Simulation summary

According to rVV10, the point defect v(H)⁰ (site 1 of 2) in N2H3I3 in P21/m (32-atom supercell) has a net μ_spin per cell of 0.999 μB and a largest local magnetic moment (spin contribution) of 0.321 μB.
According to LDA, a Rb2HOBr(010) slab in P21/m (slab thickness = 6.6 Å) (remark: doubtful: it includes the strain energy of another functional's geometry) has a surface energy γ of 0.29 J m⁻².
At the LDA level, the point defect Ga(In)⁰ (site 1 of 2) in In4GaTe3Se2 in C2/m (30-atom supercell) shows an average DOS within approximately ±0.4 eV of the Fermi level of 0.437 states/eV per atom.
According to r²SCAN, the point defect Ag(Ir) in ScHfIr2 in P4/mmm (1-in-16 replacement) has a substitution energy of 1.83 eV.
According to HSE, V2RuIrRh8 in C2/m has a theoretical VBM–CBM gap of 0.00 eV.
According to HSE, Hf substituting for Sc in ScRhPt2 in P4/mmm (1 in 8) has an average DOS within approximately ±0.4 eV of the Fermi level of 0.575 states/eV per atom.
According to EAM (force field), CoPt5Cu4 in P4/mmm has a bulk modulus K of 201 GPa.
At the GGA-PBEsol level, a Sc2Ge(100) slab in P4/nmm (slab thickness = 10.1 Å) shows an average DOS within approximately ±0.2 eV of the Fermi level of 1.119 states/eV per atom.
According to r2SCAN+D3(BJ)-ATM, Cs2NbSeCl5 in I4mm has a theoretical largest spacing between adjacent energy levels near the Fermi level of 1.849 eV and a theoretical energy separation between the highest filled and lowest empty states of 1.849 eV.
According to HSE12, Se in P3121 has a theoretical largest spacing between adjacent energy levels near the Fermi level of 1.392 eV and a theoretical energy separation between the highest filled and lowest empty states of 1.392 eV. Experimentally, Se (P3121) has a band gap of 1.74 eV.
At the HSE level, the (001) surface of Ir2Rh in I41/amd (11.4 Å film) (remark: doubtful: it includes the strain energy of another functional's geometry) shows a surface energy γ of 3.02 J m⁻².
According to GGA-PBEsol, the point defect Bi(Sc)⁰ in Sc2Sn3Bi in I41/amd (24-atom supercell) has an average DOS within approximately ±0.4 eV of the Fermi level of 0.515 states/eV per atom.
According to LDA, HfFeRhAl in F-43m has an average DOS within approximately ±0.2 eV of the Fermi level of 0.117 states/eV per atom.
At the HSE level, a neutral H vacancy in LiH3N3C3O3Cl in R3m (28-atom cell, from the pure elements) shows a formation enthalpy of 3.11 eV.
According to r²SCAN, a (100) film of HgTlCl (roughly 9 angstroms thick, using the ordered phase's crystallographic axes) has a CBM depth below vacuum of 3.48 eV.
At the GGA-PBEsol level, a neutral Rh-on-Ni antisite in Mg4Rh3Ni in R-3m (32-atom cell) shows an average DOS within approximately ±0.4 eV of the Fermi level of 0.679 states/eV per atom.
At the PET-OMat-S (machine-learned potential) level, RbKCdSi in Amm2 shows a bulk modulus K of 13 GPa.
According to r²SCAN, the point defect Al(Sn)⁰ (4-fold site) in BaAl2Sn2 in P4/nmm (30-atom supercell) has an average DOS within approximately ±0.4 eV of the Fermi level of 0.337 states/eV per atom.
At the r2SCAN+SOC level, Nb12PtSn3 in Pmmm shows an average DOS within approximately ±0.4 eV of the Fermi level of 0.969 states/eV per atom.
At the HSE06+D3(BJ) level, the point defect P(S) (site 3 of 4) in WSnS4 in P-3m1 (1-in-24 replacement) (remark: doubtful: it includes the strain energy of another functional's geometry) shows a substitution energy of 1.82 eV.
According to LDA, GaAl4N5 in I-4 has a theoretical VBM–CBM gap of 3.31 eV.
At the r²SCAN level, La3Ag2 in Fmmm shows a bulk modulus K of 37 GPa.
At the HSE12s level, a TiTaW(11-20) slab in P3m1 (slab thickness = 6.8 Å) shows an average DOS within approximately ±0.2 eV of the Fermi level of 0.986 states/eV per atom.
At the HSE level, the point defect O(N) in HfTi3C2N2 in R-3m (1-in-8 replacement) shows an average DOS within approximately ±0.4 eV of the Fermi level of 0.251 states/eV per atom.
According to GW (G₀W₀@r2SCAN), As2Se3 in C2/m has a theoretical largest spacing between adjacent energy levels near the Fermi level of 0.975 eV and a theoretical energy separation between the highest filled and lowest empty states of 0.975 eV. Experimentally, As2Se3 (amorphous) has an optical gap of 1.8 eV (bulk glass).
At the r²SCAN level, a Sr4Ca3Au2(010) slab in C2/m (slab thickness = 4.1 Å) shows a workfunction of 2.48 eV.
At the r²SCAN level, BaPbZr2O6 in Imm2 shows an enthalpy of formation of -3.20 eV/atom.
According to PET-OMAD-S (machine-learned potential), the (100) surface of BaAu3Ge in I4mm (11.9 Å film) has a surface energy γ of 0.67 J m⁻².
According to HSE, BiSb3S6 in P21/m has a theoretical largest spacing between adjacent energy levels near the Fermi level of 1.478 eV and a theoretical energy separation between the highest filled and lowest empty states of 1.478 eV.
At the GGA-PBEsol level, a neutral Na interstitial in Na2Te3Mo3O16 in C2 (24-atom cell, from the pure elements) (remark: doubtful: the cell isn't fully relaxed) shows a formation enthalpy of -0.30 eV.
At the r2SCAN+SOC level, the (101) surface of Cu2PSe4 in I-42m (14.5 Å film) shows a workfunction of 5.50 eV.
According to r²SCAN, LaRh2B2N in I4/mmm has an enthalpy of formation of -1.06 eV/atom.